Simulation summary

| Compound | Symmetry | System | Method | Result |
|---|---|---|---|---|
| Be1 Te4 Y2 | Pnma, #62 | neutral vacant yttrium site, Y-rich chemical potentials | r2SCAN+rVV10 | energy of formation 6.5 eV |
| Ba1 O6 Sr1 Te1 Zn1 | P42/nnm, #134 | - | r2SCAN+rVV10 | shear modulus of elasticity 68 GPa; modulus of elasticity 177 GPa |
| Al2 Mn1 Ni1 | P4/mmm, #123 | neutral vacant manganese site | r2SCAN | M_tot(with vacancy) − M_tot(pristine) -2.71 μ_B |
| Tl3In5S8 | Cc | - | r2SCAN | magnetic moment 0.0 μB/atom |
| Al6 Nb3 Sc4 Zr1(10-12) slab | P6mm, #183 | - | r2SCAN | γ_surf 1.9 J/m2 |
| K1 La2 Te3 | P-3m1, #164 | - | r2SCAN | shear modulus of elasticity 19 GPa; modulus of elasticity 48 GPa |
| Cd16 Ge8 In1 P31 Si8 | P1, #1 | - | r2SCANh | magnetic moment 0.0 μB/atom |
| As3 Ba8 K4 O4 Sb1 | P1, #1 | - | r2SCAN+rVV10 | shear modulus of elasticity 20 GPa; modulus of elasticity 50 GPa |